Compound & System & Method & Remark & Result \\
\hline
shorted parallel-plate capacitor made of (0001)-oriented WZ AlN and (111)-oriented, silicon-terminated NiSi$_{2}$ electrodes & 8-cation-layer film, CaF2-type NiSi$_{2}$ strained to the film lattice, abrupt monodomain model & PBEsol on r2SCAN+rVV10 geometries & the same calculation in HSE06 missed its lab check; the electrode is strained by up to 5.8%; an electrode reconstructed & E$_{C}$ − E$_{F}$ at the interface that the polarisation points away from 1.44 eV; φ$_{Bn}$ at the interface where P points from the film into the electrode 2.34 eV; p-type SBH (polarization away from the interface) 2.80 eV; Φ$_{p}$ (P pointing toward the interface) 1.90 eV \\
wurtzite AlN(0001) sandwiched between short-circuited Re(0001) electrodes & 8 cation planes thick, hcp Re strained to fit the film, abrupt single-domain model & RPBE on r2SCAN+rVV10 geometries & the same calculation in HSE06 missed its lab check & E$_{C}$ − E$_{F}$ at the interface that the polarisation points away from 2.19 eV; φ$_{Bn}$ at the interface where P points from the film into the electrode 2.46 eV; p-type SBH (polarization away from the interface) 2.16 eV; Φ$_{p}$ (P pointing toward the interface) 1.89 eV \\
shorted metal-ferroelectric-metal structure of Pca2_1 Hf$_{0.5}$Zr$_{0.5}$O$_{2}$(001) with Ti-terminated TiN(111) as top and bottom electrodes & 8 cation planes thick, ordered alloy, at +2% biaxial strain, rock-salt TiN strained to fit the film, abrupt single-domain model, polarization counted from cubic fluorite & LDA on r2SCAN+rVV10 geometries & the same calculation in HSE06 missed its lab check; a band edge is near the Fermi level in r2SCAN+rVV10, so carriers may spill into the film & E$_{C}$ − E$_{F}$ at the interface that the polarisation points away from 0.61 eV; φ$_{Bn}$ at the interface where P points from the film into the electrode 0.27 eV; p-type SBH (polarization away from the interface) 3.38 eV; Φ$_{p}$ (P pointing toward the interface) 3.72 eV \\
Mo(110)/m-ZrO$_{2}$(001) (P21/c)/Mo(110) capacitor under short-circuit boundary conditions & 8 cation planes thick, clamped to the polar phase's lattice, twofold axis a along the polar phase's long axis, bcc Mo strained to fit the film, abrupt single-domain model & PBEsol with a finer k-mesh on r2SCAN+rVV10 geometries & the same calculation in HSE06 missed its lab check & two-interface average electron barrier Φ$_{e}$ 0.74 eV; hole Schottky barrier φ$_{p}$ (top and bottom interface average) 2.90 eV \\
short-circuited capacitor of tetragonal P4mm BaTiO$_{3}$(001) with O-terminated RuO$_{2}$(110) electrodes & 11 cation planes thick, ending in BaO, rutile RuO2 strained to fit the film, single domain & r2SCAN+rVV10 & the same calculation in HSE06 missed its lab check; an interface reacted; sensitive to spin & E$_{C}$ − E$_{F}$ at the interface that the polarisation points away from 0.83 eV; φ$_{Bn}$ at the interface where P points from the film into the electrode 0.79 eV; p-type SBH (polarization away from the interface) 1.38 eV; Φ$_{p}$ (P pointing toward the interface) 1.41 eV \\
RuAl(001)/BaTiO$_{3}$(001)/RuAl(001) capacitor (P4mm film, Ru-terminated electrodes) under short-circuit boundary conditions & 16 cation planes thick, ending in TiO2 below and BaO above, CsCl-type RuAl strained to fit the film, abrupt single-domain model, polarized away from the top interface & PBEsol with a finer k-mesh on r2SCAN+rVV10 geometries & the same calculation in HSE06 missed its lab check; the electrode is strained by up to 5.9%; carriers spilled into the film in r2SCAN+rVV10, so barriers and fields reflect a pinned band edge, not the interface & E$_{C}$ − E$_{F}$ at the interface that the polarisation points away from -0.05 eV; φ$_{Bn}$ at the interface where P points from the film into the electrode -0.03 eV; p-type SBH (polarization away from the interface) 1.88 eV; Φ$_{p}$ (P pointing toward the interface) 1.85 eV \\
shorted capacitor of wurtzite Al0.67Sc0.33N (0001) on Ti-ended TiN(111) and under Ru(0001) & 8 cation planes thick, ordered alloy with zigzag chains of the rarer cation, rock-salt TiN and hcp Ru strained to fit the film, abrupt single-domain model, polarized away from the top interface & PBEsol on r2SCAN+rVV10 geometries & the same calculation in HSE06 missed its lab check; the bottom electrode is strained by up to 5.6% & E$_{C}$ − E$_{F}$ at the interface that the polarisation points away from 1.32 eV; φ$_{Bn}$ at the interface where P points from the film into the electrode 1.42 eV; p-type SBH (polarization away from the interface) 1.52 eV; Φ$_{p}$ (P pointing toward the interface) 1.42 eV \\
short-circuited SrRuO$_{3}$/PbTiO$_{3}$/SrRuO$_{3}$ (001) capacitor with a tetragonal P4mm film and SrO-terminated electrodes & 17 cation planes thick, ending in TiO2, cubic perovskite SrRuO3 strained to fit the film, abrupt single-domain model, with Zr in place of all the outermost cations at its top interface, polarized toward the top interface & PBEsol with a finer k-mesh on r2SCAN+rVV10 geometries & the same calculation in HSE06 missed its lab check; sensitive to spin; a band edge is near the Fermi level in r2SCAN+rVV10, so carriers may spill into the film & E$_{C}$ − E$_{F}$ at the interface that the polarisation points away from 1.39 eV; φ$_{Bn}$ at the interface where P points from the film into the electrode 0.03 eV; p-type SBH (polarization away from the interface) 0.24 eV; Φ$_{p}$ (P pointing toward the interface) 1.60 eV \\
tetragonal (P4mm) BaTiO$_{3}$(001) sandwiched between short-circuited V(001) electrodes & 17 cation planes thick, ending in BaO, bcc V strained to fit the film, abrupt single-domain model, polarity named as it started & spin-polarized r2SCAN+rVV10 on geometries relaxed without spin & the same calculation in HSE06 missed its lab check; the electrode is strained by up to 5.9%; the film lost most of its polarization as it relaxed; carriers spilled into the film in r2SCAN+rVV10, so barriers and fields reflect a pinned band edge, not the interface; rough, as the potential in the film isn't linear & E$_{C}$ − E$_{F}$ at the interface that the polarisation points away from -0.43 eV; φ$_{Bn}$ at the interface where P points from the film into the electrode -0.41 eV; p-type SBH (polarization away from the interface) 2.59 eV; Φ$_{p}$ (P pointing toward the interface) 2.57 eV \\
a shorted capacitor of tetragonal (P4mm) PbTiO3 (001) between Ag(001) electrodes & 17 cation planes thick, ending in PbO, fcc Ag strained to fit the film, abrupt single-domain model & HSE06 band edges on the r2SCAN+rVV10 line-up & this method missed its lab check; the electrode is strained by up to 5.0%; sensitive to the k-mesh; a band edge is near the Fermi level in r2SCAN+rVV10, so carriers may spill into the film & E$_{C}$ − E$_{F}$ at the interface that the polarisation points away from 2.00 eV; φ$_{Bn}$ at the interface where P points from the film into the electrode 0.57 eV; p-type SBH (polarization away from the interface) 0.87 eV; Φ$_{p}$ (P pointing toward the interface) 2.30 eV \\
wurtzite AlN(0001) sandwiched between short-circuited Ru(0001) electrodes & 6 cation planes thick, hcp Ru strained to fit the film, abrupt single-domain model & PBEsol on r2SCAN+rVV10 geometries & the same calculation in HSE06 missed its lab check; the film is so thin that its interfaces distort its middle; sensitive to the k-mesh & E$_{C}$ − E$_{F}$ at the interface that the polarisation points away from 2.53 eV; φ$_{Bn}$ at the interface where P points from the film into the electrode 2.72 eV; p-type SBH (polarization away from the interface) 1.69 eV; Φ$_{p}$ (P pointing toward the interface) 1.51 eV \\
a shorted capacitor of wurtzite Al0.67Sc0.33N (0001) between Al(111) electrodes & 8 cation planes thick, ordered alloy with zigzag chains of the rarer cation, fcc Al strained to fit the film, abrupt single-domain model, with 1 N added for each outermost cation at its top interface, polarized toward the top interface & TASK on r2SCAN+rVV10 geometries & the same calculation in HSE06 missed its lab check; an electrode reconstructed; a band edge is near the Fermi level in r2SCAN+rVV10, so carriers may spill into the film & E$_{C}$ − E$_{F}$ at the interface that the polarisation points away from 1.01 eV; φ$_{Bn}$ at the interface where P points from the film into the electrode 0.32 eV; p-type SBH (polarization away from the interface) 2.79 eV; Φ$_{p}$ (P pointing toward the interface) 3.49 eV \\
shorted parallel-plate capacitor made of (0001)-oriented WZ AlN and (101)-oriented, oxygen-terminated RuO$_{2}$ electrodes & 8 cation layers, rutile RuO$_{2}$ strained to match the film, single-domain state & HSE06 band edges on the r2SCAN+rVV10 line-up & this method missed its lab check; an electrode reconstructed; an interface reacted & E$_{C}$ − E$_{F}$ at the interface that the polarisation points away from 4.23 eV; φ$_{Bn}$ at the interface where P points from the film into the electrode 2.83 eV; p-type SBH (polarization away from the interface) 1.41 eV; Φ$_{p}$ (P pointing toward the interface) 2.80 eV \\
shorted parallel-plate capacitor made of (0001)-oriented WZ AlN and (001)-oriented, cobalt-terminated CoSi$_{2}$ electrodes & 8-cation-layer film, CaF2-type CoSi$_{2}$ strained to the film lattice, abrupt monodomain model & LDA on r2SCAN+rVV10 geometries & the same calculation in HSE06 missed its lab check; an electrode reconstructed & E$_{C}$ − E$_{F}$ at the interface that the polarisation points away from 3.16 eV; φ$_{Bn}$ at the interface where P points from the film into the electrode 1.87 eV; p-type SBH (polarization away from the interface) 1.12 eV; Φ$_{p}$ (P pointing toward the interface) 2.42 eV \\
shorted parallel-plate capacitor made of (0001)-oriented WZ Al$_{0.67}$Sc$_{0.33}$N and (111)-oriented, zirconium-terminated ZrN electrodes & 8 cation layers, ordered alloy whose minority cations form zigzag chains, rocksalt ZrN pseudomorphic to the film, single ferroelectric domain, abrupt junctions & self-consistent HSE06 on r2SCAN+rVV10 geometries & the same calculation in HSE06 missed its lab check; a hybrid is unreliable in the metal & E$_{C}$ − E$_{F}$ at the interface that the polarisation points away from 1.20 eV; φ$_{Bn}$ at the interface where P points from the film into the electrode 0.58 eV; p-type SBH (polarization away from the interface) 2.91 eV; Φ$_{p}$ (P pointing toward the interface) 3.53 eV \\
short-circuited Mo(110)/wurtzite AlN(0001)/Mo(110) capacitor & film: 10 cation layers, single domain, electrodes: BCC Mo strained to film, interfaces: abrupt & HSE06 band edges on the r2SCAN+rVV10 line-up & this method missed its lab check & E$_{C}$ − E$_{F}$ at the interface that the polarisation points away from 2.37 eV; φ$_{Bn}$ at the interface where P points from the film into the electrode 3.02 eV; p-type SBH (polarization away from the interface) 3.31 eV; Φ$_{p}$ (P pointing toward the interface) 2.67 eV \\
tetragonal (P4mm) PbTiO$_{3}$(001) sandwiched between short-circuited Pt(001) electrodes & 17 cation planes thick, ending in PbO, fcc Pt strained to fit the film, abrupt single-domain model & TASK on r2SCAN+rVV10 geometries & the same calculation in HSE06 missed its lab check & E$_{C}$ − E$_{F}$ at the interface that the polarisation points away from 1.60 eV; φ$_{Bn}$ at the interface where P points from the film into the electrode 1.09 eV; p-type SBH (polarization away from the interface) 0.95 eV; Φ$_{p}$ (P pointing toward the interface) 1.46 eV \\
short-circuited Mo(110)/Hf$_{0.5}$Zr$_{0.5}$O$_{2}$(001)/Mo(110) capacitor with a polar Pca2_1 film & 8 cation planes thick, ordered alloy, bcc Mo strained to fit the film, abrupt single-domain model, polarization counted from cubic fluorite, with Ti in place of all the outermost cations at its top interface, polarized toward the top interface & PBEsol on r2SCAN+rVV10 geometries & the same calculation in HSE06 missed its lab check & E$_{C}$ − E$_{F}$ at the interface that the polarisation points away from 1.51 eV; φ$_{Bn}$ at the interface where P points from the film into the electrode 1.70 eV; p-type SBH (polarization away from the interface) 2.55 eV; Φ$_{p}$ (P pointing toward the interface) 2.35 eV \\
a shorted capacitor of tetragonal (P4mm) KNbO3 (001) between Ni-ended NiAl(001) electrodes & 17 cation planes thick, ending in NbO2, CsCl-type NiAl strained to fit the film, abrupt single-domain model & PBEsol with a finer k-mesh on r2SCAN+rVV10 geometries & the same calculation in HSE06 missed its lab check; sensitive to the k-mesh; carriers spilled into the film in r2SCAN+rVV10, so barriers and fields reflect a pinned band edge, not the interface & E$_{C}$ − E$_{F}$ at the interface that the polarisation points away from -0.01 eV; φ$_{Bn}$ at the interface where P points from the film into the electrode -0.34 eV; p-type SBH (polarization away from the interface) 1.56 eV; Φ$_{p}$ (P pointing toward the interface) 1.89 eV \\
short-circuited SrMoO$_{3}$/KNbO$_{3}$/SrMoO$_{3}$ (001) capacitor with a tetragonal P4mm film and MoO$_{2}$-terminated electrodes & t$_{FE}$ = 17 cation layers, KO-terminated, cubic perovskite SrMoO$_{3}$ strained to the FE lattice, sharp interfaces, single domain & PBEsol on r2SCAN+rVV10 geometries & the same calculation in HSE06 missed its lab check; sensitive to the k-mesh; carriers spilled into the film in r2SCAN+rVV10, so barriers and fields reflect a pinned band edge, not the interface & E$_{C}$ − E$_{F}$ at the interface that the polarisation points away from -0.03 eV; φ$_{Bn}$ at the interface where P points from the film into the electrode -0.45 eV; p-type SBH (polarization away from the interface) 1.58 eV; Φ$_{p}$ (P pointing toward the interface) 1.99 eV \\
a shorted capacitor of wurtzite Al0.67Sc0.33N (0001) between Al-ended RhAl(001) electrodes & 8 cation planes thick, ordered alloy with zigzag chains of the rarer cation, CsCl-type RhAl strained to fit the film, abrupt single-domain model & HSE06 band edges on the r2SCAN+rVV10 line-up & this method missed its lab check; the electrode is strained by up to 5.3% & E$_{C}$ − E$_{F}$ at the interface that the polarisation points away from 0.76 eV; φ$_{Bn}$ at the interface where P points from the film into the electrode 1.88 eV; p-type SBH (polarization away from the interface) 3.59 eV; Φ$_{p}$ (P pointing toward the interface) 2.47 eV \\
tetragonal (P4mm) BaTiO$_{3}$(001) sandwiched between short-circuited Ir(001) electrodes & 17 cation planes thick, ending in BaO, fcc Ir strained to fit the film, abrupt single-domain model & TASK on r2SCAN+rVV10 geometries & the same calculation in HSE06 missed its lab check; carriers spilled into the film in r2SCAN+rVV10, so barriers and fields reflect a pinned band edge, not the interface & E$_{C}$ − E$_{F}$ at the interface that the polarisation points away from -0.28 eV; φ$_{Bn}$ at the interface where P points from the film into the electrode 0.97 eV; p-type SBH (polarization away from the interface) 2.92 eV; Φ$_{p}$ (P pointing toward the interface) 1.67 eV \\
w-AlN(0001) parallel-plate capacitor (TiN(110) plates, shorted, V = 0) & 8 cation layers thick, rock-salt TiN strained to match the film, abrupt interfaces, single domain & PBEsol with a finer k-mesh on r2SCAN+rVV10 geometries & the same calculation in HSE06 missed its lab check; the electrode is strained by up to 6.0% & E$_{C}$ − E$_{F}$ at the interface that the polarisation points away from 3.07 eV; φ$_{Bn}$ at the interface where P points from the film into the electrode 1.68 eV; p-type SBH (polarization away from the interface) 1.11 eV; Φ$_{p}$ (P pointing toward the interface) 2.50 eV \\
a shorted capacitor of tetragonal (P4mm) BaTiO3 (001) between Pd(001) electrodes & 17 cation planes thick, ending in BaO, fcc Pd strained to fit the film, abrupt single-domain model & r2SCAN+rVV10 & the same calculation in HSE06 missed its lab check & E$_{C}$ − E$_{F}$ at the interface that the polarisation points away from 1.24 eV; φ$_{Bn}$ at the interface where P points from the film into the electrode 0.94 eV; p-type SBH (polarization away from the interface) 0.98 eV; Φ$_{p}$ (P pointing toward the interface) 1.28 eV \\